DFT results

compound	space group	system	functional	result
Co2FeAl	P4/mmm	(110) surface, 8.1 Å film	GGA-PBEsol	density of states within about 0.2 eV of the Fermi energy 0.665 states/eV per atom; spin polarisation in the vicinity of the Fermi level -37.49 %; maximum site-projected spin moment 2.934 μ_B
CsLiTeO4	I-4	(100) slab, thickness t = 12.1 Å	GGA-PBE	γ_surf 0.21 J/m2